Simulation summary

Calculations on SbCNCl₆ in #8 with r²SCAN+D4 yield a cell volume per atom of 31.6 Å³ per atom.
Calculations on Yb₂BaF₆ in #189 with PBE0 yield a cell volume per atom of 15.1 Å³ per atom.
With r²SCAN+D4, we obtain for NH₄PCl₄ in #4 a cell volume per atom of 18.8 Å³ per atom.
Calculations on PCl4 in Cm with r²SCAN+rVV10 yield a cell volume per atom of 27.7 Å³ per atom.